Simulation summary

formula; space group; case; theory; remark; ⁷³Ge quadrupolar coupling constant [MHz]; net unpaired spin inside the atomic Voronoi polyhedron [electrons]
rutile GeO2; P42/mnm; Cu on Ge's site, charge +1, spin 2, about C2v symmetry, nucleus: Ge with 6 O at 1.82 to 1.98 Å, 2.94 Å from the atom with the most spin, mean of 2 alike; r2SCAN on HSE06 geometries; not a gapped ground state in this method; 19.9; -0.010